- intermetallic BaCaIrGa (R3m): SOGGA (remark: doubtful: it includes the strain energy of another functional's geometry) formation enthalpy -0.36 eV per atom
- Cs2PoCl2Br4 (I4/mmm), (101) face, 12.5 Å thick: HSE E_vac − E_CBM 3.24 eV
- niobium nickel silicide NbNiSi2 (P4/nmm), neutral Si_{Nb} center, relative to the pure elements, supercell of 32 atoms: PET-OMat-S (machine-learned potential) formation energy 4.14 eV
- intermetallic TiCoPtGa, (100) thin film, ≈10 Å thick, Ga → Pb substitution at the outermost Ga sites: HSE calculated energy gap 0.00 eV
- RaBiO2I (C2/c), N_{O} center, 1 in every 12 substituted: r²SCAN total spin magnetic moment of the cell 1 Bohr magnetons, largest local magnetic moment (spin contribution) 0.743 Bohr magnetons
- Pb4GeSe5 (I4), (110) surface, 13.4 Å film: SOGGA E_vac − E_CBM 3.47 eV
- scandium aluminum nitride ScAl2N3 (I-4m2), Sn_{Al} center, 1 in every 10 substituted: TASK (remark: doubtful: the moment doesn't fit the electron count, so bands are partly filled on this k-mesh) total spin magnetic moment of the cell 0.777 Bohr magnetons, largest local magnetic moment (spin contribution) 0.076 Bohr magnetons
- intermetallic LaY3Sn4 (Cm): r²SCAN mass density 6.348 g cm⁻³, mean nearest-neighbour (NN) spacing 3.091 Å, a-axis length 9.148 Å, unit cell dimension b 8.689 Å, lattice parameter c 6.230 Å, lattice parameter β (conventional cell) 111.5 degrees
- La6YS8 (I4/mmm), neutral S vacancy (5-fold site), 30-atom cell: r²SCAN DOS near EF (about ±0.4 eV) 0.484 states/eV per atom
- intermetallic ZnAl (P4/mmm), (110) face, 6.0 Å thick: SOGGA workfunction 4.45 eV
- BiAsS3 (Pnma), (010) face, 5.7 Å thick: HISS E_vac − E_CBM 4.32 eV
- LiNbO3-type ZnTiO3 (R3c), Ir substituting for Ti, 1 in 8: HSE (remark: doubtful: it includes the strain energy of another functional's geometry) substitutional energy 8.06 eV
- intermetallic FeGa2Al6 (P-62m), (10-10) face, 6.1 Å thick: PBEsol+DMFT highest long-lived on-site d-electron moment in the paramagnetic (PM) phase 0.668 Bohr magnetons, largest instantaneous d-shell magnetic moment 1.711 Bohr magnetons, quasiparticle mass renormalisation 1.439
- B2 RuAl, Co_{Ru} center, 1 in every 16 substituted: GGA-PBEsol DOS near EF (about ±0.4 eV) 0.762 states/eV per atom
- intermetallic CsKIn2Pb2 (P4mm), neutral Cs_{i} center, relative to the pure elements, supercell of 24 atoms: HSE (remark: doubtful: it includes the strain energy of another functional's geometry) formation energy 0.96 eV
- cadmium magnesium zinc telluride CdMg3Zn2Te6 (Cm): SevenNet-l3i5+D3(BJ) (machine-learned potential) volume per atom 31.8 Å^3/atom
- intermetallic Ti5Pt (P2/m): EAM (force field) volume per atom 17.3 Å^3/atom
- Ag15In4Sn (P4/mmm), neutral In vacancy (site 1 of 2), 40-atom cell, from the pure elements: r2SCAN+rVV10 formation energy 0.99 eV
- V2Rh3 (Immm), (001) surface, 20.6 Å film: GGA-PBEsol workfunction 4.39 eV
- Pt2Se3Te (P1): r2SCAN+D3(BJ) DOS near EF (about ±0.4 eV) 0.271 states/eV per atom
- In2Ga4Te3S3, Sb substituting for Te (next to 3 Ga) in a sheet, 1 in 9: GGA-PBEsol calculated largest energy gap near the Fermi level 1.004 eV, calculated E_LUMO − E_HOMO 0.000 eV
- intermetallic Mg4PdBi, (001) thin film, roughly 10 angstroms thick, using the ordered phase's crystallographic axes: GGA-PBEsol workfunction 3.73 eV
- intermetallic Ba2Zn (I4/mcm), (101) face, 8.2 Å thick: optPBE-vdW workfunction 2.71 eV
- intermetallic Sc2ZrCo3 (P-3m1), neutral V_{Sc} center (site 1 of 3), relative to the pure elements, supercell of 36 atoms: GGA-PBEsol formation energy 3.16 eV
- NaBaAgSnSe4 (I-4), Ca_{Na} center, 1 in every 4 substituted: HSE (remark: doubtful: a missing or small moment may come from starting with too little spin, or none) calculated largest energy gap near the Fermi level 1.609 eV, calculated E_LUMO − E_HOMO 0.000 eV
- Co5Pt6Cu (Cmmm), (010) surface, 17.1 Å film: GGA-PBEsol DOS near EF (about ±0.2 eV) 1.146 states/eV per atom, spin polarization around the Fermi energy -60.19 %, largest local magnetic moment (spin contribution) 2.072 Bohr magnetons
- K2VBr6, (111) film, about 12 Å thick (on the ordered crystal's own axes), with Ag for the outermost K: HSE12s total magnetic moment per atom 0.11 Bohr magnetons per atom
- intermetallic ScZn2Ga2 (I4/mmm): HISS calculated energy gap 0.00 eV
- ruthenium boride RuB (P63/mmc), (10-10) face, 4.9 Å thick: HSE12s (remark: doubtful: it includes the strain energy of another functional's geometry) surface energy 2.56 J/m²
- MoInO4 (P21/c): LDA total magnetic moment per atom 0.12 Bohr magnetons per atom
- tantalum nickel phosphide TaNi4P2 (P42/mnm), (001) face, 7.0 Å thick: GGA-PBEsol DOS near EF (about ±0.2 eV) 0.767 states/eV per atom
- potassium strontium chromium oxide K2SrCr2O8 (R-3m): HSE calculated largest energy gap near the Fermi level 4.291 eV, calculated E_LUMO − E_HOMO 4.291 eV